Calculations on CrTiNbO6 in P42nm with r2SCAN+U yield a net magnetic moment μ of 0.00 μB per atom.
With r2SCAN+D4, we obtain for 1T-PtS2 a net magnetic moment μ of 0.00 μB per atom.
With r2SCAN+rVV10, we obtain for La2ZnBi4 in P-4m2 a net magnetic moment μ of 0.00 μB per atom.
Calculations on CuAlGeTe4 in I-4 with HSE06 yield a net magnetic moment μ of 0.00 μB per atom.
With r2SCAN, we obtain for Mg2PdSn in F-43m a net magnetic moment μ of 0.00 μB per atom.
Calculations on FeVMoO7 in P-1 with r2SCAN+U+rVV10 yield a net magnetic moment μ of 0.00 μB per atom.
Calculations on Ba4GaO in Cmcm with r2SCAN (remark: the magnetic order is undecided) yield a net magnetic moment μ of 0.04 μB per atom.
Calculations on Y2Pt3Cu in P6_3/mmc with r2SCAN yield a net magnetic moment μ of 0.00 μB per atom.
Calculations on cubic CaF2 with r2SCAN0 yield a net magnetic moment μ of 0.00 μB per atom.
With r2SCAN+D4, we obtain for Bi3Se4 in R-3m a net magnetic moment μ of 0.00 μB per atom.
With r2SCAN, we obtain for RbPt4Sn12 in Im-3 a net magnetic moment μ of 0.00 μB per atom.
With HSEsol, we obtain for MgCd2O3 in P-3m1 a net magnetic moment μ of 0.00 μB per atom.
Calculations on Y5BS4 in C2/m with r2SCAN yield a net magnetic moment μ of 0.00 μB per atom.
Calculations on BaCuTe2 in P2_1/c with r2SCAN yield a net magnetic moment μ of 0.00 μB per atom.
Calculations on LiGaTeS in Pna2_1 with r2SCAN+rVV10 yield a net magnetic moment μ of 0.00 μB per atom.
Calculations on Pb2Sb2S5 in Pnma with HSE06+D3 yield a net magnetic moment μ of 0.00 μB per atom.
Calculations on Rb2ZnCl4 in Pnma with r2SCAN yield a net magnetic moment μ of 0.00 μB per atom.
With PBEsol, we obtain for Sc10Ga3Sb3 in P-62m a net magnetic moment μ of 0.00 μB per atom.
With r2SCAN, we obtain for Tb6ScS8 in Fm-3m (remark: 4f moments left out) a net magnetic moment μ of 0.00 μB per atom.
Calculations on ZrNi3Ga2 in P6/mmm with r2SCAN yield a net magnetic moment μ of 0.03 μB per atom.
With r2SCAN, we obtain for Ba3Ga2O6 in I4/mmm a net magnetic moment μ of 0.00 μB per atom.
Calculations on Ti3Tl in I4/mmm with r2SCAN yield a net magnetic moment μ of 0.00 μB per atom.
Calculations on rocksalt PaN with r2SCAN+rVV10 yield a net magnetic moment μ of 0.00 μB per atom.
With optB86b-vdW, we obtain for Pr2NBr2F in Ibam (remark: 4f moments left out) a net magnetic moment μ of 0.00 μB per atom.